Simulation summary

Cu2ScGaO4 [P-3m1]; r2SCAN with spin–orbit coupling (remark: The undoped crystal's own electrons and holes change the coefficient by 10 μV/K or more up to 10¹⁸ per cm³ at 900 K, and the second set's often at heavier doping and lower temperature too. Those values hang on the gap, and on giving electrons and holes the same relaxation time. r2SCAN usually makes a gap too narrow. HSE06 gives these bands a gap of 2.50 eV); undoped conductivity σ along lattice vector a divided by scattering time τ at 900 K 0.0045 ×10¹⁸ per Ω m s; σ_c/τ (undoped, 900 K) 0.0024 ×10¹⁸ per Ω m s
ZrPtSi [Pnma]; r2SCAN with spin–orbit coupling (remark: The undoped crystal's own electrons and holes change the coefficient by 10 μV/K or more up to 10²¹ per cm³ at 300 K, up to 10²¹ at 600 K and up to 10²¹ at 900 K, and the second set's often at heavier doping and lower temperature too. Those values, of which some even have their sign reversed, hang on the overlap, and on giving electrons and holes the same relaxation time. HSE06 gives these bands no gap); σ_c/τ (undoped, 300 K) 17 ×10¹⁸ per Ω m s; σ_c/τ (undoped, 600 K) 25 ×10¹⁸ per Ω m s; σ_c/τ (undoped, 900 K) 32 ×10¹⁸ per Ω m s
arsenopyrite-type rhodium diantimonide; r2SCAN with spin–orbit coupling (remark: The undoped crystal's own electrons and holes change the coefficient by 10 μV/K or more up to 10¹⁹ per cm³ at 300 K, up to 10²⁰ at 600 K and up to 10²⁰ at 900 K, and the second set's often at heavier doping and lower temperature too. Those values, of which some even have their sign reversed, hang on the gap, and on giving electrons and holes the same relaxation time. HSE06 gives these bands a gap of 0.14 eV); undoped electrical conductivity over relaxation time along the best-conducting direction at room temperature 0.72 ×10¹⁸ per Ω m s; undoped electrical conductivity over relaxation time along the best-conducting direction at 600 K 5.1 ×10¹⁸ per Ω m s; undoped electrical conductivity over relaxation time along the best-conducting direction at 900 K 13 ×10¹⁸ per Ω m s; σ/τ (no doping, second principal direction, T = 300 K) 0.45 ×10¹⁸ per Ω m s; σ/τ (no doping, second principal direction, T = 600 K) 3.3 ×10¹⁸ per Ω m s; σ/τ (no doping, second principal direction, T = 900 K) 9.5 ×10¹⁸ per Ω m s
BiGeTe3 [C2/m]; HSE06 with spin–orbit coupling; undoped conductivity σ divided by scattering time τ at room temperature 6.2 ×10¹⁸ per Ω m s; undoped conductivity σ divided by scattering time τ at 600 K 17 ×10¹⁸ per Ω m s; undoped conductivity σ divided by scattering time τ at 900 K 28 ×10¹⁸ per Ω m s
anti-Ruddlesden-Popper Ca4P2O; r2SCAN with spin–orbit coupling; undoped conductivity σ divided by scattering time τ at 900 K 0.00027 ×10¹⁸ per Ω m s
wurtzite-derived β-copper gallium oxide; r2SCAN with spin–orbit coupling (remark: The undoped crystal's own electrons and holes change the coefficient by 10 μV/K or more up to 10²⁰ per cm³ at 600 K and up to 10²¹ at 900 K, and the second set's often at heavier doping and lower temperature too. Those values, of which some even have their sign reversed, hang on the gap, and on giving electrons and holes the same relaxation time. r2SCAN usually makes a gap too narrow. HSE06 gives these bands a gap of 1.53 eV; The holes are so heavy that they may hop rather than move in bands, which the calculation assumes); undoped conductivity σ along lattice vector a divided by scattering time τ at room temperature 0.00024 ×10¹⁸ per Ω m s; undoped conductivity σ along lattice vector a divided by scattering time τ at 600 K 0.10 ×10¹⁸ per Ω m s; undoped conductivity σ along lattice vector a divided by scattering time τ at 900 K 0.93 ×10¹⁸ per Ω m s; intrinsic electrical conductivity in the b direction divided by the relaxation time at room temperature 0.00064 ×10¹⁸ per Ω m s; intrinsic electrical conductivity in the b direction divided by the relaxation time at 600 K 0.25 ×10¹⁸ per Ω m s; intrinsic electrical conductivity in the b direction divided by the relaxation time at 900 K 2.0 ×10¹⁸ per Ω m s
tetragonal NiZn; r2SCAN with spin–orbit coupling (remark: The undoped crystal's own electrons and holes change the coefficient by 10 μV/K or more up to 10²¹ per cm³ at 300 K, up to 10²¹ at 600 K and up to 10²¹ at 900 K, and the second set's often at heavier doping and lower temperature too. Those values, of which some even have their sign reversed, hang on the overlap, and on giving electrons and holes the same relaxation time); undoped conductivity σ divided by scattering time τ at room temperature 860 ×10¹⁸ per Ω m s; undoped conductivity σ divided by scattering time τ at 600 K 860 ×10¹⁸ per Ω m s; undoped conductivity σ divided by scattering time τ at 900 K 860 ×10¹⁸ per Ω m s
NbIrS4 [Pmn2_1]; r2SCAN with spin–orbit coupling (remark: The undoped crystal's own electrons and holes change the coefficient by 10 μV/K or more up to 10¹⁸ per cm³ at 300 K, up to 10²⁰ at 600 K and up to 10²⁰ at 900 K, and the second set's often at heavier doping and lower temperature too. Those values, of which some even have their sign reversed, hang on the gap, and on giving electrons and holes the same relaxation time. r2SCAN usually makes a gap too narrow. HSE06 gives these bands a gap of 0.85 eV); undoped conductivity σ divided by scattering time τ at room temperature 0.0039 ×10¹⁸ per Ω m s; undoped conductivity σ divided by scattering time τ at 600 K 0.32 ×10¹⁸ per Ω m s; undoped conductivity σ divided by scattering time τ at 900 K 1.6 ×10¹⁸ per Ω m s